DFT results

| crystal | space group | case | method | remark | result |
|---|---|---|---|---|---|
| monoclinic indium gallium zinc oxide | #10 | zinc vacancy (VZn), Ga and Zn ordered in rows, charge +1, spin 1/2, about C1 symmetry, nucleus: Ga with 5 O at 1.86 to 2.07 Å, 2.88 Å from the atom with the most spin | DD-PBE0 on HSE06 geometries | the state is in doubt; the isotropic part lacks core polarization | isotropic hf interaction constant a of ⁶⁹Ga -30.5 MHz; Ga-69 dipolar hyperfine constant A$_{dip}$ (A∥ = A$_{iso}$ + 2A_dip) 0.55 MHz |
| normal O site near the interface of an amorphous Al$_2$O$_3$ film on amorphous InGaZnO$_4$ | - | 3.9 Å into the amorphous InGaZnO4 from interface 2, total charge +1, reaction: O-H → H on another O, sought towards the channel's middle | HISS | one path at one site in one model; may include a change elsewhere in the stack; the reactants have a lower arrangement; the products have a lower arrangement; not checked against measurements | ΔE$_{rxn}$ -0.58 eV |
| HCO_ads → CO_ads + H_ads on silicon-terminated NbSi$_2$(10-12) | - | - | rev-vdW-DF2 | the surface itself rearranges | C-H bond length in the transition state (breaking bond) 1.63 Å; rigid-slab imaginary frequency at the first-order saddle point, given as a positive number 1020 1/cm; net atomic Bader charges summed over the adsorbate in the transition state -1.59 e; zero-point vibrational energy correction to the forward reaction barrier -0.16 eV |
| monoclinic hafnium dioxide | #14 | hydrogen in an interstitial position adjacent to hydrogen in an interstitial position ($\mathrm{H_{i}}$–$\mathrm{H_{i}}$), net spin 0 μB at charge 0 and 1 μB at charge -1 | DD-r2SCAN | one charge is never the lowest (negative U); such values missed their lab check | E$_{rel}$ (q = 0, from the q = -1 geometry) 1.66 eV |